First-principles data

* K2Ag2TiSe4 in C222, neutral Se_Ag (site 2 of 2), 36-atom cell, chemical potentials of the pure elements: SOGGA (remark: doubtful: it includes the strain energy of another functional's geometry) formation energy 1.6 eV
* Na5InS4 in P2_1/m, neutral V_Na (site 3 of 4), 40-atom cell, chemical potentials of the pure elements: MACE-MPA-0 (machine-learned potential) formation energy 1.7 eV
* ScHfZr2N4 in P2/m, neutral V_Sc, 32-atom cell, chemical potentials of the pure elements: r2SCAN+SOC (remark: doubtful: it includes the strain energy of another functional's geometry) formation energy 3.6 eV
* ordered SnS0.75Se0.25Te in P3m1, neutral V_Te (site 1 of 4), 36-atom cell, chemical potentials of the pure elements: rVV10 (remark: doubtful: the cells may differ in a second way, such as a distortion that only some of them made, so their differences needn't come from the stated change) formation energy -0.8 eV
* AlBrI2 in Cm, neutral V_Al, 36-atom cell, chemical potentials of the pure elements: PET-OMat-S+D3(BJ) (machine-learned potential) formation energy 3.6 eV
* Ti6CSb2 in P-62m, neutral V_Sb, 27-atom cell, chemical potentials of the pure elements: PET-OMat-S (machine-learned potential) formation energy 3.0 eV
* La2YPt2 in P4/mbm, neutral V_Y, 30-atom cell, chemical potentials of the pure elements: r2SCAN+SOC (remark: doubtful: it includes the strain energy of another functional's geometry) formation energy 1.2 eV
* Nb8CN3 in P-3m1, neutral V_C, 48-atom cell, chemical potentials of the pure elements: r2SCAN formation energy 3.1 eV
* Ca2YAg in P4mm, neutral V_Ag, 32-atom cell, chemical potentials of the pure elements: HSE06 (remark: doubtful: it includes the strain energy of another functional's geometry) formation energy 1.3 eV
* WGeAs in C2/m, neutral N interstitial, 36-atom cell, from the pure elements: r2SCAN+D3(BJ) formation energy 1.5 eV
* Zr4AlC2Sb in P-6m2, neutral Al_Zr (site 2 of 2), 32-atom cell, chemical potentials of the pure elements: HSE06 (remark: doubtful: it includes the strain energy of another functional's geometry) formation energy 2.7 eV
* Pt6AuGa in P4/mmm, neutral Pt vacancy (next to 4 Au and 8 Pt), 32-atom cell, from the pure elements: HSE06 (remark: doubtful: it includes the strain energy of another functional's geometry) formation energy 1.3 eV
* CrPd6In in P4/mmm, neutral Pd_In, 32-atom cell, chemical potentials of the pure elements: PBEsol formation energy 1.7 eV
* Ta4Pt in I4/m, neutral V_Pt, Ta-rich limit, 25-atom supercell: r2SCAN formation energy 2.5 eV
* CaLa2Pd2 in P4/mbm, neutral V_Ca, 30-atom cell, chemical potentials of the pure elements: PBEsol formation energy 1.3 eV
* TiWN2 in P3m1, neutral V_N (next to 4 W), 32-atom cell, chemical potentials of the pure elements: rev-vdW-DF2 (remark: doubtful: it includes the strain energy of another functional's geometry) formation energy 1.7 eV
* Nb4AuSiC2 in P-6m2, neutral V_Si, 32-atom cell, chemical potentials of the pure elements: r2SCAN+SOC formation energy 1.7 eV
* In2Al4PSb5 in P1, neutral P-on-Al antisite (site 1 of 4), 24-atom cell, from the pure elements: PET-OMat-S (machine-learned potential) formation energy 1.5 eV
* Zr3NiAuCuAl3 in P3, neutral B_i, 27-atom cell, chemical potentials of the pure elements: r2SCAN+SOC (remark: doubtful: it includes the strain energy of another functional's geometry) formation energy 0.7 eV
* LaPdAl11 in P-1, neutral V_Al (next to 9 Al, 2 La and 1 Pd), 26-atom cell, chemical potentials of the pure elements: r2SCAN formation energy 0.6 eV
* BaIr2Ga9 in P6/mmm, neutral Ba_Ir, 24-atom cell, chemical potentials of the pure elements: MS-B86bl (remark: doubtful: it includes the strain energy of another functional's geometry) formation energy 9.6 eV
* Mn2Cr3FeO8 in R-3m, neutral V_Mn, 28-atom cell, chemical potentials of the pure elements: PBEsol (remark: doubtful: the run may have ended in a false, metastable or unconverged electronic or spin state) formation energy 1.9 eV
* Mg5Zn2In in Fmmm, neutral V_Mg (4-fold site), 32-atom cell, chemical potentials of the pure elements: r2SCAN (remark: doubtful) formation energy 1.0 eV
* Ca2RhAgN in P4/mmm, neutral Ag_Rh, 30-atom cell, chemical potentials of the pure elements: HSE06 (remark: doubtful: it includes the strain energy of another functional's geometry) formation energy 2.1 eV
* ZrPd5As in P4/mmm, neutral As-on-Pd antisite (12-fold site), 28-atom cell, from the pure elements: r2SCAN+rVV10 formation energy 1.4 eV
* NiAgCu2Al6 in Cm, neutral V_Al (site 5 of 6), 30-atom cell, chemical potentials of the pure elements: vdW-DF2 (remark: doubtful: it includes the strain energy of another functional's geometry) formation energy -0.2 eV
* Hf2TaS5Te in P3m1, neutral V_S (site 4 of 5), 36-atom cell, chemical potentials of the pure elements: HSE06+D3(BJ) (remark: doubtful: it includes the strain energy of another functional's geometry) formation energy 4.8 eV
* BaLaNiBiO6 in Cm, neutral Bi_La, 40-atom cell, chemical potentials of the pure elements: HSE06 (remark: doubtful: it includes the strain energy of another functional's geometry) formation energy 6.4 eV
* WMo2O8, neutral W_Mo in a sheet, 33-atom cell, chemical potentials of the pure elements: AM05 (remark: doubtful: it includes the strain energy of another functional's geometry) formation energy -0.3 eV
* InGaAl2N4 in C2/m, neutral Ga-on-In antisite, 32-atom cell, from the pure elements: SCAN+rVV10 (remark: doubtful: it includes the strain energy of another functional's geometry) formation energy -0.9 eV
* Ti4Co7Ge6 in Im-3m, neutral Ge vacancy, 34-atom cell, from the pure elements: LDA (remark: doubtful: it includes the strain energy of another functional's geometry) formation energy 3.3 eV
* HfZr3N4 in P-6m2, neutral Zr vacancy (site 1 of 2), 32-atom cell, from the pure elements: HSE06 (remark: doubtful: it includes the strain energy of another functional's geometry) formation energy 4.5 eV